DFT results

Formula  Space group  Functional  Result
C40H16Br2N8O2  C2, #5  r²SCAN+rVV10  hole mass (along c) 25 m_e; hole mass (along b) 33 m_e
LiCaPuF8  C2  r²SCAN  energy above hull 48 meV/atom; cohesive energy 4.83 eV/atom; density 5.14 g/cm³; formation energy with spin-orbit coupling -3.598 eV/atom
Ru2TmBa3O9  P6_3/mmc, #194  r²SCAN  field gradient Vzz (Ru) -9.43 ×10²¹ V/m²; field gradient's asymmetry (Ru) 0.00; quadrupole coupling size (Ru) 105 MHz; highest NQR line (Ru) 31.5 MHz
Cr2CaK3Cl9  P-3m1, #164  r²SCAN+U+rVV10  states at the Fermi level 0.057 per eV per atom
Ta6NbRu  I4/mmm  r²SCAN  states at the Fermi level 0.85 per eV per atom
BaBiCoO4  P-1  r²SCAN+U  mean Bader basin volume (Ba) 26.4 Å³; mean Bader basin volume (Bi) 25.7 Å³; mean Bader basin volume (Co) 9.1 Å³; mean Bader basin volume (O) 16.6 Å³
Ho3Ru2Ge3  Cmcm  r²SCAN  electrons per atom (filled shells, Ge 4p) 2.9; band centre from the Fermi level (filled shells, Ge 4p) -2.98 eV
Cu6ZnGa3  P21/m  r²SCAN  plasma frequency 7.44 eV; rms Fermi velocity 10.3 ×10⁵ m/s; resistivity times mean free path 9.41 ×10⁻¹⁶ Ω m²; lowest plasma frequency 6.95 eV; highest plasma frequency 8.01 eV; resistivity times mean free path along best axis 8.29 ×10⁻¹⁶ Ω m²